According to LDA on r²SCAN+rVV10 geometries, a free-standing (111) slab of cubic (Fm-3m) HfO2 with 8 cation layers (bare surfaces, constrained to its original symmetry) (remark: not checked against measurements; keeps its phase only while its symmetry is held) has a surface formation energy (mean of both faces) of 1.3 J/m^2, a ΔE vs. bulk monoclinic (P21/c) of 389.6 meV per cation and an absolute vacuum-level difference between the two surfaces of 0.00 eV.